Computed values

Q: What does PBEsol on r2SCAN geometries give for an additional ruthenium atom in the amorphous Ru50Ti50 matrix (starting positions at the largest voids, after relaxation, mean over sites) (remark: not checked against measurements; a learned potential made the glass; the glass settled further at some sites; some hops end in hardly any well)?
A: The E_sol(TS) of the lowest-barrier hop, ref. bulk Ru is 0.89 eV.

Task: estimate the PBEsol on r2SCAN geometries result for an additional lithium atom in the amorphous Ti37Al27C36 matrix (starting positions at the largest voids, after relaxation, mean over sites) (remark: the same calculation in r2SCAN missed its lab check; a learned potential made the glass; an estimate, as the glass settled further at some sites; single hops understate the barrier to diffusion).
Answer: E_sol(TS) of the lowest-barrier hop, ref. bulk Li 1.19 eV

Task: estimate the PBEsol on r2SCAN geometries result for an additional indium atom in the amorphous WN matrix (starting positions at the largest voids, after relaxation, mean over sites) (remark: the same calculation in r2SCAN missed its lab check; a learned potential made the glass; the glass settled further at some sites; an estimate, as the glass settled further at some sites; other atoms move most in some hops; single hops understate the barrier to diffusion).
Answer: E_sol(TS) of the lowest-barrier hop, ref. bulk In 3.80 eV

Task: estimate the PBEsol on r2SCAN geometries result for an additional iridium atom in the amorphous Ta36Si14N50 matrix (starting positions at the largest voids, after relaxation, mean over sites) (remark: the same calculation in r2SCAN missed its lab check; a learned potential made the glass; the glass settled further at some sites; an estimate, as the glass settled further at some sites; single hops understate the barrier to diffusion).
Answer: E_sol(TS) of the lowest-barrier hop, ref. bulk Ir 1.95 eV

Q: What does RPBE on r2SCAN geometries give for an extra Ga atom in amorphous Pd80Si20 (relaxed from the largest voids, mean over sites) (remark: not checked against measurements; a learned potential made the glass; other atoms move most in some hops)?
A: The E_sol(TS) of the lowest-barrier hop, ref. bulk Ga is -0.16 eV.

Task: estimate the RPBE on r2SCAN geometries result for an additional silicon atom in the amorphous Ru50Zr50 matrix (starting positions at the largest voids, after relaxation, mean over sites) (remark: not checked against measurements; a learned potential made the glass; some hops don't start from their lowest state).
Answer: E_sol(TS) of the lowest-barrier hop, ref. bulk Si -0.13 eV

Q: What does PBEsol on r2SCAN geometries give for an extra La atom in amorphous NbN (relaxed from the largest voids, mean over sites) (remark: the same calculation in r2SCAN missed its lab check; a learned potential made the glass; other atoms move most in some hops; an estimate, as the glass settled further at some sites; single hops understate the barrier to diffusion)?
A: The E_sol(TS) of the lowest-barrier hop, ref. bulk La is 1.45 eV.

Task: estimate the PBEsol on r2SCAN geometries result for an additional sodium atom in the amorphous NbN matrix (starting positions at the largest voids, after relaxation, mean over sites) (remark: the same calculation in r2SCAN missed its lab check; a learned potential made the glass; an estimate, as the glass settled further at some sites; the glass settled further at some sites; single hops understate the barrier to diffusion).
Answer: E_sol(TS) of the lowest-barrier hop, ref. bulk Na 2.88 eV